r²SCAN+rVV10 run on amorphous SiO2 with 4.1×10¹⁴ OH/cm², reaction [C10H22Si]H* + RuO4 → [C10H22Si]ORuO2(OH)* at a full inhibitor layer of (dimethylamino)dimethyl(octyl)silane (bound by SiMe2(nOct)(NMe2) + H* → SiC10H23* + C2H7N; 2.8 per nm²), less one molecule per cell,, 1.45 nm² cell (remark: not checked against measurements; one patch of a glass that a learned potential made; the reference layer relaxed to a lower form; the slab has a lower form) finished: transition-state energy relative to the separated reactants = 0.54 eV, activation energy from the adsorbed state = 0.99 eV, energy of the adsorbed products relative to the separated reactants = -1.20 eV
r²SCAN+rVV10 run on clean (100) surface of TiN, reaction Ru(acac)2(CO)2 → C12H13O6Ru* + H* (by C-H scission, with the H going to the surface's N; Ru(acac)2(CO)2 = bis(acetylacetonato)dicarbonylruthenium) at a full inhibitor layer of butanethiol (bound by BuSH → C4H9S* + ½ H2; 5.6 per nm²), less one molecule per cell,, 1.78 nm² cell (remark: not checked against measurements; from a constrained structure, not a true saddle; the reference layer relaxed to a lower form) finished: transition-state energy relative to the separated reactants = 4.18 eV, ΔETS = ETS(with inhibitor) − ETS(without inhibitor), best site on each surface = 6.43 eV